DFT results

Crystal	Space group	Method	Remark	Site magnetic moment (max.) [μ_B]	Magnetization [T]	Magnitude of the spin polarization at the Fermi level [%]	Magnetic energy difference ΔE = E_other − EFM (lowest-energy other order) [meV per magnetic atom]
K2HfReO6	R-3m	r²SCAN+rVV10	the magnetic order is undecided	0.84	0.08	100	3